Computed values

Dichlorobis(cyclopentadienyl)hafnium adsorbed on a full inhibitor layer of acetic acid (bound by AcOH + OH* → C2H3O2* + H2O; 3.4 per nm²), less one molecule per cell, on non-crystalline SiO2 with 4.1 surface OH groups per square nanometer (1.45 nm² supercell) was studied in transition-state theory on HSE06-D3(BJ)//r2SCAN+rVV10 (remark: not checked against measurements; one patch of a glass that a learned potential made; the slab has a lower form; with estimated vibrations), where its Arrhenius activation energy of molecular desorption at 250 °C equals 0.97 eV, its log10(k_des/s⁻¹) for molecular desorption at 150 °C equals 6.0, its log10(k_des/s⁻¹) for molecular desorption at 250 °C equals 8.3 and its log10(k_des/s⁻¹) for molecular desorption at 350 °C equals 9.8.
Within transition-state theory on optB88-vdW//r2SCAN+rVV10, (cyclopentadienyl)tris(dimethylamido)hafnium adsorbed on a full inhibitor layer of pivalic acid (bound by tBuCOOH + NH2* → C5H9O2* + NH3; 3.4 per nm²) on amorphous Si3N4 with 4.3 NH2 and 4.3 NH per nm² (1.16 nm² cell) (remark: not checked against measurements; one patch of a glass that a learned potential made; the slab has a lower form; with estimated vibrations) is found to have an Arrhenius activation energy of molecular desorption at 250 °C of 0.88 eV, a log10(k_des/s⁻¹) for molecular desorption at 150 °C of 8.6, a log10(k_des/s⁻¹) for molecular desorption at 250 °C of 10.6 and a log10(k_des/s⁻¹) for molecular desorption at 350 °C of 12.0.
Within transition-state theory on r2SCAN+rVV10, tetrakis(dimethylamido)molybdenum adsorbed on bare W(110) slab (1.13 nm² supercell) (remark: a lower, reacted state exists; the adsorbed molecule has a nearly broken bond) is found to have an Arrhenius activation energy of molecular desorption at 250 °C of 4.80 eV, a lg(A/s⁻¹) for desorption of the undissociated molecule, T = 250 °C of 23.0, a log10(k_des/s⁻¹) for molecular desorption at 150 °C of -34.2, a log10(k_des/s⁻¹) for molecular desorption at 250 °C of -23.3, a log10(k_des/s⁻¹) for molecular desorption at 350 °C of -15.9 and a log10(k_des/s⁻¹) for molecular desorption at 450 °C of -10.5.
Tetrakis(dimethylamido)hafnium adsorbed on a full inhibitor layer of (dimethylamino)trimethylsilane (bound by SiMe3(NMe2) → SiC5H14N* + ½ H2; 1.9 per nm²), less one molecule per cell, on bare Ru(0001) slab (1.57 nm² supercell) was studied in transition-state theory on r2SCAN+rVV10 (remark: not checked against measurements; with estimated vibrations), where its Arrhenius activation energy of molecular desorption at 250 °C equals 2.31 eV, its lg(A/s⁻¹) for desorption of the undissociated molecule, T = 250 °C equals 23.6, its log10(k_des/s⁻¹) for molecular desorption at 150 °C equals -3.9, its log10(k_des/s⁻¹) for molecular desorption at 250 °C equals 1.4 and its log10(k_des/s⁻¹) for molecular desorption at 350 °C equals 4.9.